At the HSE06 hybrid DFT level, TaIr12In3B2 (space group R3m) shows a calculated band gap of 0.0 eV.
According to r2SCAN meta-GGA, Re6W2Zr3Hf (space group Cm) has a calculated band gap of 0.0 eV.
According to HSE06 hybrid DFT, Cd17Br32 (space group R-3) has a calculated band gap of 0.2 eV.
Experiment gives YLiF4 (I41/a) a band gap of 10.48 eV. At the r2SCAN meta-GGA level, YLiF4 (space group I41/a) shows a calculated band gap of 8.9 eV.
At the r2SCAN meta-GGA level, ZrK2RbTeBrF4 (space group I4mm) shows a calculated band gap of 3.4 eV.
At the HSE06 hybrid DFT level, corundum-type Ta2Mg4O9 shows a calculated band gap of 6.0 eV.
At the r2SCAN meta-GGA level, BeLu2O4 (space group I4/mmm) shows a calculated band gap of 2.9 eV.
At the r2SCAN meta-GGA level, SiAs4O12 (space group Cmmm) shows a calculated band gap of 1.6 eV.
At the r2SCAN+rVV10 level, IrRuO4 (space group Cmmm) shows a calculated band gap of 0.0 eV.
At the r2SCAN meta-GGA level, NbPdO4 (space group P21/c) (spin polarisation off) shows a calculated band gap of 0.0 eV.
At the HSE06 hybrid DFT level, CaB2O4 (space group P21/c) shows a calculated band gap of 8.5 eV.
At the HSE06 hybrid DFT level, K2ZnO(O2) (space group Cmc21) shows a calculated band gap of 3.9 eV.
At the r2SCAN meta-GGA level, TiZr2O6 (space group C2/c) shows a calculated band gap of 3.6 eV.
At the r2SCAN+rVV10 level, SnTi2O6 (space group P-31m) shows a calculated band gap of 2.4 eV.
At the HSE06 hybrid DFT level, Sr3VO5 (space group I4/mcm) shows a calculated band gap of 1.4 eV.
At the HSE06 hybrid DFT level, ScBrCl (space group P63mc) shows a calculated band gap of 0.8 eV.